Calculated properties

Within r²SCAN+U, a (310)-oriented tetragonal V₂CdCeO₈ surface (#119) (remark: may be polar) is found to have a surface energy σ of 0.69 J/m^2.